DFT results

| Formula | System | Functional | Remark | Segregation energy from the film center, negative if favorable [eV per Mg] |
|---|---|---|---|---|
| a free-standing (110) film of 6 cation layers cut from rutile (P42/mnm) TiO2 | 2×1 cell, bare, doped with 1 Mg for Ti and 1 O vacancy per 38 Å² cell, dopants in the outermost cation layer | one-shot HSE06 on r2SCAN+rVV10 orbitals and geometries | the same calculation in r2SCAN+rVV10 missed its lab check | -0.248 |